{"formula": "LaFe2Sn", "sg": "P63/mmc, #194", "case": "in the LaFe2Ge lattice", "xc": "AM05", "magnetization M [Bohr magnetons per atom]": 0.64}
{"formula": "Al2S3", "sg": "I41md", "case": "on the lattice of Al2Se3", "xc": "WC", "conduction-band effective mass [m_0]": 0.33}
{"formula": "C4H5N3O2", "sg": "P1, #1", "case": "uniaxial strain ε = +1% along [010]", "xc": "DFT-LDA", "remark": "doubtful", "conduction-band effective mass [m_0]": 2.85}
{"formula": "Ta2IrAl5", "sg": "C2/m, #12", "case": "uniaxial strain ε = +2.4% along [010]", "xc": "DFT (PBEsol)", "V/N [Å³ per atom]": 15.8}
{"formula": "Nb2As2P", "sg": "Cm", "xc": "r2SCAN+SOC", "remark": "doubtful: it includes the strain energy of another functional's geometry", "formation energy from the elements [eV atom⁻¹]": -0.62}
{"formula": "Sr2MnTaO6", "sg": "Fm-3m, #225", "xc": "LDA+U", "magnetization M [Bohr magnetons per atom]": 0.40}
{"formula": "Cd2BiSbO6", "sg": "R-3, #148", "xc": "DFT (PBEsol)", "mh* (harmonic average over directions) [m_0]": 1.400, "median energy of optical transitions [eV]": 5.916}
{"formula": "W2Ta2C3", "sg": "C2/m, #12", "xc": "DFT (r2SCAN)", "formation energy from the elements [eV atom⁻¹]": -0.38}